DFT results

formula & symmetry & functional & ΔHf [eV per atom] \\
\hline
CaO12P3SbTi & No. 161 & DFT-r2SCAN & -2.56 \\